ScTiSbO₆ in Pbcn, #60
functional: r²SCAN+rVV10
cell volume per atom: 11.1 Å³/atom

CaLa₂Fe₃C₆(100) surface in Amm2, #38
functional: r2SCAN
work function: 1.81 eV

TiIn₂Ge in P6₃/mmc, #194
functional: r2SCAN
net magnetization: 0.36 μ_B/atom

ScSn₂SbS₆(001) surface in P-1, #2
functional: r²SCAN+rVV10
surface energy per unit area: 0.14 J/m2

RuTa2O7 in P1
functional: r²SCAN+rVV10
heat of formation: -2.48 eV atom⁻¹

Fe2Pd3Zn in Cmmm
functional: r2SCAN
calculated bandgap: 0.00 eV

NaLi₄Sc₆Cr₃O₆(CO₃)₁₀ in P-1, #2
functional: r2SCAN
G: 39 GPa
elastic modulus: 98 GPa

Ca3NbO5 in C2/m
functional: HSE06
calculated bandgap: 1.26 eV